First-principles data

Task: estimate the r2SCAN meta-GGA result for a dilute Y solute in rock-salt HfC (space group Fm-3m).
Answer: ΔH_sol(Y on Hf site) 0.01 eV, enthalpy of solution of Y substituting for Hf at the solubility limit 0.93 eV, change in supercell volume on replacing one hafnium atom with yttrium 6.0 Å3 and Y–vacancy binding energy for Y on the Hf site 0.45 eV